* a free-standing (111) film of 3 cation layers cut from polar orthorhombic (Pca21) HfO2, polar axis c, with 1 × (F⁻ added on the positive face and O replaced by F on the negative face) per 45 Å² cell: r²SCAN+rVV10 (remark: not checked against measurements; the k-mesh can miss a band edge) IP of the P+ surface 7.55 eV, IP on the negative side of the polarization 7.01 eV, electron affinity (EA) on the face with positive polarisation charge 2.93 eV, EA of the negatively polarized surface 2.38 eV, calculated Eg (counting any surface states) 4.63 eV
* free-standing (101) slab of nonpolar orthorhombic (Pbcn) ZrO2 with 8 cation layers, H2O adsorbed on both surfaces at 3 per 41 Å² each, indexed to lattice parameters 5.0, 5.6 and 5.2 Å: r²SCAN+rVV10 (remark: not checked against measurements; the Pbcn crystal isn't quite a minimum; sensitive to the arrangement of H; the k-mesh can miss a band edge) VBM depth below the mean vacuum level of the two faces 6.53 eV, Eea averaged over the two sides 1.69 eV, calculated Eg (counting any surface states) 4.85 eV
* free-standing Hf0.5Zr0.5O2 slab (parent phase: antipolar orthorhombic Pbca, orientation: (010), cation layers: 2), bare slab with cations ordered in alternating Hf and Zr planes, Miller indices for a 10.0 × 5.2 × 5.1 Å cell: one-shot HSE06 on r²SCAN+rVV10 orbitals and geometries (remark: not checked against measurements; the film left that phase as it relaxed, and what it became depends on the search; the k-mesh can miss a band edge) ionization potential (IP) at the face with the higher vacuum level 9.01 eV, ionization energy (IE) on the side with the lower vacuum energy 8.98 eV, electron affinity χ on the side with the higher vacuum level 3.58 eV, E_vac − E_CBM on the side where the vacuum level is lower 3.55 eV, calculated Eg (counting any surface states) 5.43 eV
* freestanding anatase (I41/amd) TiO2 (101) slab with 4 cation layers, double-sided adsorption, 4 H2O per side per (2×1) cell of 39 Å²: r²SCAN+rVV10 (remark: the same calculation in HSE06 missed its lab check; some molecules are loosely bound and turn easily; sensitive to the arrangement of H; the k-mesh can miss a band edge) ionisation energy I from bulk Ev (mean of top and bottom faces) 7.61 eV
* a free-standing (110) film of 10 cation layers cut from rock salt (Fm-3m) MgO, 2×2 cell, with 2 × (O added as a peroxide) on each face per 50 Å² cell: one-shot HSE06 on r²SCAN+rVV10 orbitals and geometries (remark: this method missed its lab check; the k-mesh can miss a band edge) ionisation energy I from bulk Ev (mean of top and bottom faces) 6.80 eV
* unsupported (11-20) nanosheet of 10 cation layers taken from the wurtzite polymorph of ZnO (P6_3mc), 29 Å² surface cell, 1 H2O added to each of the top and bottom faces: one-shot HSE06 on r²SCAN+rVV10 orbitals and geometries (remark: this method missed its lab check; sensitive to the arrangement of H; the k-mesh can miss a band edge) ionisation energy I from bulk Ev (mean of top and bottom faces) 7.40 eV
* a free-standing (100) film of 6 cation layers cut from β (C2/m) Ga2O3, indexed on a 12.2 × 3.0 × 5.8 Å cell, 2×1 cell, with 2 HF taken up on each face per 35 Å² cell: one-shot HSE06 on r²SCAN+rVV10 orbitals and geometries (remark: not checked against measurements; sensitive to the arrangement of H; the k-mesh can miss a band edge) VBM depth below the mean vacuum level of the two faces 8.46 eV, Eea averaged over the two sides 4.17 eV, calculated Eg (counting any surface states) 4.29 eV